{"compound": "BaMgZnGa2", "space_group": "F222", "method": "PET-OMat-S (machine-learned potential)", "atomic volume [A^3/atom]": 24}